DFT results

orthorhombic InGa₂AlAs₄ [Amm2], ε = -3% along [100], all other strain components zero by PET-OMat-S (machine-learned potential) (remark: without LO-TO splitting) -> highest optical phonon frequency at Γ 347 cm^-1